Formula; Case; Functional; Lowest zone-center optical phonon frequency (negative if imaginary) [1/cm]
rhombohedral antimony tritelluride; under uniaxial strain of +1.6% in the [1-100] direction; DFT-LDA; 52.54